DFT results

DFT-r2SCAN gives the (110) Y2IrNi surface (Fm-3m) (7.1 Å slab) an electronic DOS in a window of about ±0.2 eV centered on the Fermi energy of 0.664 states/eV per atom.

DFT-PBEsol gives the (100) Pt7Ag5 surface (P2/m) (11.9 Å slab) an electronic DOS in a window of about ±0.2 eV centered on the Fermi energy of 0.890 states/eV per atom.

DFT-HSE06 gives Zr3RhNi2Ga3 (P-62m) an electronic DOS in a window of about ±0.2 eV centered on the Fermi energy of 0.354 states/eV per atom.

DFT (LDA) predicts that the (001) surface of Ni3Si4 (C2/m) (4.5 Å film) has an electronic DOS in a window of about ±0.2 eV centered on the Fermi energy of 0.620 states/eV per atom.

DFT-r2SCAN gives NiAu5In4 (C2/m) an electronic DOS in a window of about ±0.2 eV centered on the Fermi energy of 0.406 states/eV per atom.

rev-vdW-DF2 predicts that InAu2Sb (P4/mmm) has an electronic DOS in a window of about ±0.2 eV centered on the Fermi energy of 0.399 states/eV per atom and a Fermi-surface average of v_F of 10.60 10⁵ m/s.

HISS gives the (010) Ag5In2Sn2 surface (P-1) (5.1 Å slab) (remark: doubtful) an electronic DOS in a window of about ±0.2 eV centered on the Fermi energy of 0.356 states/eV per atom.

LDA (VWN) predicts that the (001) W2Mo surface (Cmcm) (6.7 Å slab) (remark: doubtful) has an electronic DOS in a window of about ±0.2 eV centered on the Fermi energy of 0.904 states/eV per atom.

DFT-HSE06 predicts that the (11-20) surface of CoPdNi2 (P3m1) (3.9 Å film) (remark: doubtful: the run may have ended in a false, metastable or unconverged electronic or spin state) has an electronic DOS in a window of about ±0.2 eV centered on the Fermi energy of 0.207 states/eV per atom, a spin polarization near E_F of -13.38 % and a maximum local spin moment of 2.239 μB.

DFT-r2SCAN gives the (11-20) ordered CrW0.5Mo0.5N2 surface (P-6m2) (4.2 Å slab) an electronic DOS in a window of about ±0.2 eV centered on the Fermi energy of 0.533 states/eV per atom.

DFT-PBEsol predicts that Zr6ZnSb2 (P-62m) has an electronic DOS in a window of about ±0.2 eV centered on the Fermi energy of 0.641 states/eV per atom, a modulus of rigidity (Hill average) of 64.92 GPa, an E_Hill of 165.0 GPa, a single-crystal elastic constant C11 of 211.5 GPa, a single-crystal elastic constant C12 of 84.46 GPa and a single-crystal elastic constant C13 of 82.71 GPa.

BEEF-vdW gives ScNb2Si2 (P4/mbm) an electronic DOS in a window of about ±0.2 eV centered on the Fermi energy of 0.473 states/eV per atom.

r²SCAN+SOC gives the (110) surface of Ca5Au4Ge (P4/mmm) (10.0 Å film) an electronic DOS in a window of about ±0.2 eV centered on the Fermi energy of 0.573 states/eV per atom.

DFT-r2SCAN gives the (010) ordered Zr0.5Ti0.5Si0.5Ge0.5 surface (Pm) (12.9 Å slab) an electronic DOS in a window of about ±0.2 eV centered on the Fermi energy of 0.439 states/eV per atom.

rMS-RPBEl predicts that the (001) surface of Fe2P (Pnma) (12.9 Å film) has an electronic DOS in a window of about ±0.2 eV centered on the Fermi energy of 0.637 states/eV per atom, a spin polarization near E_F of -1.61 % and a maximum local spin moment of 2.524 μB.

DFT-r2SCAN gives ScNiAlN (P4/nmm) an electronic DOS in a window of about ±0.2 eV centered on the Fermi energy of 0.379 states/eV per atom.